VRh₃ in No. 194, neutral Rh on the vanadium site, 24 atoms/cell / PBEsol / D(E) averaged from about 0.4 eV below to about 0.4 eV above EF 0.864 states/eV per atom
Ge9Si7 in Cm, neutral Ge vacancy (site 3 of 9), 48-atom cell / rSCAN / calculated largest spacing between adjacent energy levels near the Fermi level 0.237 eV / calculated energy separation between the highest filled and lowest empty states 0.000 eV
Ti7Rh in Immm / PET-OMAD-S (machine-learned potential) / V/N 16.0 Å^3/atom
Y2Si2O7 in P21/m, Cd substituting for Y, 1 in 8 / HSE06 (remark: doubtful: it includes the strain energy of another functional's geometry) / ΔE_sub 9.85 eV
YPtSi in No. 62, Hf at the Y position, substitution level 1/8 / r2SCAN / lattice parameter a 6.969 Å / b 4.261 Å / lattice parameter c 7.408 Å / average bond length at the dopant site (16 nearest neighbors) 3.165 Å / change in cell volume per atom -1.546 %
Ti₆GeSi₂ in No. 157 / AM05 / D(E) averaged from about 0.4 eV below to about 0.4 eV above EF 0.711 states/eV per atom
CaMnCl₄, free-standing 2D crystal / PBEsol / electron affinity 4.31 eV
MgAs₂, (001) slab, approx. thickness 8 Å, Sb instead of the outermost As / LDA / calculated smallest direct gap 0.999 eV
FrRbCu₂Te₂ in No. 8 / r²SCAN+rVV10 (remark: doubtful) / harmonic mean of the directional hole effective masses 0.445 m0
HfPdNiAl in No. 187, neutral Ni on the Pd site, 32 atoms/cell / LDA / D(E) averaged from about 0.4 eV below to about 0.4 eV above EF 0.565 states/eV per atom
VCr2Co3Rh2 in C2/m / PBEsol / E_f -0.05 eV atom⁻¹
ReSSe in No. 119, Br at the S position, substitution level 1/8 / HSE06 / calculated energy separation between the highest filled and lowest empty states 0.544 eV / M_tot per cell 1 μ_B / maximum local spin moment 0.540 μ_B
(010) PtSn₂ surface in No. 14, 13.1 Å thick layer / r²SCAN+SOC (remark: doubtful: it includes the strain energy of another functional's geometry) / surface formation energy 0.85 J/m2
(100) In₃GaAlSb₅ surface in No. 44, 6.8 Å thick layer / MACE-MPA-0+D3(BJ) (machine-learned potential) / surface formation energy 0.61 J/m2
Hf₃RhCo₂Al₃, (101̄0) slab, thickness ≈ 12 Å, indices referred to the ordered cell / WC / electron work function 4.07 eV
Ni5O8 in C2/m / r²SCAN+rVV10 (remark: not the ground state) / E_f -1.07 eV atom⁻¹
RbFeSe₂ in No. 15, As at the Se position, substitution level 1/16 / SCAN+rVV10 / M_tot per cell 1 μ_B / maximum local spin moment 3.453 μ_B
TaW3Mo in Fmm2 / r²SCAN+SOC / V/N 16.2 Å^3/atom
Ag₂HgGeS₂Se₂ in No. 5 / HSE06 / calculated largest spacing between adjacent energy levels near the Fermi level 0.951 eV / calculated energy separation between the highest filled and lowest empty states 0.951 eV
KNaTa2O6 in Fm-3m / r2SCAN / lattice parameter a 7.936 Å
(110) ZrTi₂V₂N₅ surface in No. 139, 8.5 Å thick layer / PBEsol / surface formation energy 1.23 J/m2
W₄MoGe₅Si₅ in No. 1, Bi at the Ge position (next to 2 Ge, 3 Si and 5 W), substitution level 1/10 / vdW-DF3-opt1 / D(E) averaged from about 0.4 eV below to about 0.4 eV above EF 0.213 states/eV per atom
AgAlGeO₄ in No. 82, Zn at the Al position, substitution level 1/5 / MACE-MPA-0 (machine-learned potential) / ΔE_sub 5.03 eV
Ba₃CaFe₂O₉ in No. 164, Ni at the Fe position, substitution level 1/6 / r²SCAN+rVV10 / M_tot per cell 4 μ_B / maximum local spin moment 2.394 μ_B